Computed values

* La2Rh4AgAs3 (space group P-4m2), neutral Ag-on-La antisite, 30-atom cell, from the pure elements: DFT-HSE06 (remark: doubtful: it includes the strain energy of another functional's geometry) ΔEf 3.2 eV
* SrAs (11-20) surface (space group P-6m2), thickness t = 14.4 Å: r2SCAN+SOC (remark: doubtful: it includes the strain energy of another functional's geometry) surface energy σ 0.8 J/m^2
* ordered Hg0.75Zn0.25Se0.5Te0.5 (11-20) surface (space group R3m), thickness t = 11.0 Å: DFT-r2SCAN surface energy σ 0.1 J/m^2
* CuSiO3 (space group P21/m), Hf substituting for Cu, 1 in 6: r2SCAN+rVV10 (remark: not the ground state) net spin magnetic moment per cell 3 μB, largest local spin magnetic moment μ_spin 0.561 μB
* RhBr3 (space group C2/m), sheet, 2 ML: HISS calculated minimum direct band gap 3.499 eV
* VIr2Al8 (space group Immm): TM electronic DOS in a window of about ±0.4 eV centered on the Fermi energy 0.203 states/eV per atom
* Y2GaSi2 (space group P4/mbm): HSEsol electronic DOS in a window of about ±0.4 eV centered on the Fermi energy 0.296 states/eV per atom
* Sr2MnTeO6 (space group I4/m), (100) surface, 5.6 Å film: r2SCAN+rVV10 (remark: not the ground state) largest local spin magnetic moment μ_spin 2.445 μB
* Mn2Fe4Co (space group C2): DFT-r2SCAN atomic volume 13 Å3/atom
* ordered HfSnS2.5Se1.5 (space group P3m1): TASK calculated max. energy gap near EF 1.287 eV, calculated energy of the lowest unoccupied state relative to the highest occupied state 1.287 eV
* BaBi3 (space group Pm-3m): PET-OMat-S (machine-learned potential) atomic volume 34 Å3/atom
* Rh2ZnB (110) surface (space group Cmcm), thickness t = 5.6 Å: HISS work function 4.2 eV